LAK on r2SCAN geometries gives a Ga atom (bonded to 4 O; 3.24 Å from the defect) at an O vacancy holding two H (charge +2; as one H on metal and a hydroxyl; the missing O was bonded to 2 In and 1 Ga; nearest metals Ga at 1.8 Å, In at 2.3 Å, In at 2.4 Å, Ga at 3.2 Å and In at 3.4 Å) in low-density non-crystalline InGaZnO4 (mass density 5.24 g/cm³) (remark: such values missed their lab check; a learned potential made the glass) a ⁷¹Ga C_Q of -22.7 MHz.